First-principles data

Formula & Symmetry & Functional & Nearest-neighbour Ni–Zn distance [Å] & Nearest-neighbour Sc–Ni distance [Å] \\
\hline
orthorhombic ScNiZn & Pnma & DFT (r2SCAN) & 2.48 & 2.68 \\